Calculated properties

The Ca-Ti pair (Ca(Al)–Ti(Al)) in wurtzite AlN (No. 186) (charge -1, spin 1/2, about Cs symmetry, nucleus: Al with 4 N at 1.83 to 1.90 Å, 3.1 Å from the atom with the most spin, mean of 2 alike) was studied in PBEsol on HSE06 geometries, where its quadrupole coupling eQVzz/h of ²⁷Al equals -4.45 MHz and its net spin on the atom (in its Voronoi cell) equals 0.006 electrons.